We ran r2SCAN with HSE06 band edges on the point defect Tm_Zn in chalcopyrite zinc germanium diarsenide (remark: further charges may be stable; 4f levels left out) and found that its transition level above valence band (+1/0) is 1.03 eV and its transition level below conduction band (+1/0) is 0.00 eV. We ran DFT-HSE06 on S on P's site next to Te on P's site in zinc-blende GaP (F-43m) (remark: the host may rearrange around S_P–Te_P(0)) and found that its transition level above valence band (+2/0) is 1.66 eV and its transition level below conduction band (+2/0) is 0.58 eV.